DFT results

* Si, Cdᵢ defect, charge +1, spin 1/2, about Td symmetry, nucleus: Si with 4 Si at 2.35 to 2.46 Å and 1 Cd at 2.80 Å, 2.8 Å from the atom with the most spin, mean of 6 alike: PBEsol on HSE06 geometries (remark: this charge is never the stable one; probably depends on the cell's size; the isotropic part lacks core polarization) ²⁹Si a_iso -19.1 MHz, ²⁹Si dipolar hyperfine coupling T (A∥ = a_iso + 2T) 0.19 MHz